crystal, system, method, remark, result
"thermal ALD of Ni2Si on Ni-terminated δ-Ni2Si(100) (axes b < a < c) from Ni(dmap)2, then SiH3N(CH3)2", "doses: 10 Pa for 2 s then 100 Pa for 10 s, with 5 s purges, dmap: 1-dimethylamino-2-propoxide", a mean-field microkinetic model on RPBE//rev-vdW-DF2 (worse than guessing on published processes), "this model missed its lab check; growth from the precursor alone may be false; the model has no sink for the precursor's carbon, so any that stays limits growth; saturation is unsure, as dense layers rebuild the surface; no growth of Ni2Si, with solid C favoured; that may be false, as this functional puts deposition too far uphill; not yet steady", net Si growth per cycle (400 °C) 0.00 atoms/nm²
"thermal ALD of TiSi on Si-terminated TiSi(210) (axes b < c < a) from Ti(CH3)2Cp2, then SiH3N(CH3)2", "doses: 10 Pa for 2 s then 100 Pa for 10 s, with 5 s purges", a mean-field microkinetic model on r2SCAN+rVV10//rev-vdW-DF2 (worse than guessing on published processes), "this model missed its lab check; growth from the precursor alone may be false; the model has no sink for the precursor's carbon, so any that stays limits growth; no growth of TiSi, with solid SiC favoured; that may be false, as this functional puts deposition too far uphill", net Si growth per cycle (100 °C) 0.00 atoms/nm²; net Ti growth per cycle (100 °C) 0.00 atoms/nm²; net Si growth per cycle (200 °C) 0.00 atoms/nm²; net Ti growth per cycle (200 °C) 0.00 atoms/nm²; net Si growth per cycle (400 °C) 0.00 atoms/nm²; net Ti growth per cycle (400 °C) 0.00 atoms/nm²
thermal atomic layer deposition of TiSi2 from TiI4 followed by Si2Cl6 and then H2 on the Si/Ti-terminated (131) surface of C54-TiSi2 (indexed with a < b < c), "doses: 10 Pa for 2 s then 100 Pa for 10 s then 100 Pa for 10 s, with 5 s purges", a mean-field microkinetic model on r2SCAN+rVV10//rev-vdW-DF2 (worse than guessing on published processes), "this model missed its lab check; etching; that may be false, as this functional puts deposition too far uphill; etching may be this functional's error", net Si growth per cycle (400 °C) -0.52 atoms/nm²; net Ti growth per cycle (400 °C) -0.26 atoms/nm²